tetragonal intermetallic Rh4CuZnGa2 in P4/mmm, neutral Rh_Zn center, pure-element reservoirs, 32-atom supercell / r2SCAN+D3(BJ)-ATM / defect formation energy 1.89 eV
rhombohedral hafnium tantalum aluminum carbide Hf2TaAlC3 in R3m, neutral V_Hf center (site 2 of 2), pure-element reservoirs, 28-atom supercell / r2SCAN / defect formation energy 7.47 eV